| formula | space group | method | remark | E_f [eV/atom] |
|---|---|---|---|---|
| Ir2NbHfO8 | C2/m | GGA-PBEsol | - | -2.0 |
| VSn3S6Se2 | P2/m | LDA | doubtful: it includes the strain energy of another functional's geometry | -0.6 |
| InAu3 | P-3m1 | GGA-PBEsol | - | 0.0 |
| ZrSc2As2Se2 | Pmmm | LDA | - | -1.3 |